Simulation summary

Crystal; Symmetry; Case; Functional; Remark; Result
MgZrNi₂; -; thin (010)-oriented layer, thickness: approx. 10 Å, indexing: ordered cell; r²SCAN; -; calculated band gap 0.00 eV
MnFe₇; I4/mmm; (100) surface, 3.9 Å thick; PBEsol; doubtful; "density of states within about 0.2 eV of the Fermi level 1.113 states/eV per atom; spin polarisation near the Fermi level -37.75 %; largest spin moment on one atom 3.027 μB"